Calculations on As substituting for S (site 1 of 5) in CdZn5S5Se (Cm) (1 in 15) with GGA-PBEsol (remark: doubtful: the moment doesn't fit the electron count, so bands are partly filled on this k-mesh) yield a net spin moment of the cell of 0.750 μB and a largest spin moment on one atom of 0.206 μB. Calculations on beta-CrRbCl3(100) surface (18.0 Å thin film) with HSE (remark: not the ground state) yield an electron affinity of 2.06 eV. Calculations on the (101) surface of Ca4ZrPd5 (P4/mmm) (10.1 Å film) with HSE (remark: doubtful: it includes the strain energy of another functional's geometry) yield a surface energy of 1.21 J/m². With HSE, we obtain for In2Te (C2/m) (remark: doubtful: it includes the strain energy of another functional's geometry) a formation energy of -0.17 eV per atom. Experimentally, In2Te (phase not stated) has a formation enthalpy of -19 kcal/mol (298 K). Calculations on monoclinic B3PAsSb (No. 8) with GLLB-SC yield a calculated band gap of 1.03 eV. Calculations on a H(i)⁰ center in cubic AlSr3O (No. 221) (40-atom host supercell) with GGA-PBEsol yield a density of states within about 0.4 eV of the Fermi level of 0.628 states/eV per atom. With GGA-PBEsol, we obtain for triclinic Al2K2SeS3 (No. 1) a formation energy of -1.24 eV per atom. With r²SCAN, we obtain for an Au(Ni) center in cubic GaNi4Sc (No. 216) (substitution level 1/16) a density of states within about 0.4 eV of the Fermi level of 0.740 states/eV per atom.